First-principles data

Formula  Symmetry  Theory  Reflectance at 450 nm [%]  Reflectance at 550 nm [%]  Reflectance at 633 nm [%]  Reflectance at 650 nm [%]
orthorhombic Tb4SiBr6  Pbam  r²SCAN+rVV10  25  32  25  24